DFT results

Calculations on an As-on-S substitution (As_S) (next to 1 Cu, 1 Mn and 2 Zr) in CuMnZrS₄ (Imma, #74) (1 of 16 replaced) with r²SCAN yield a substitutional energy of 2.05 eV.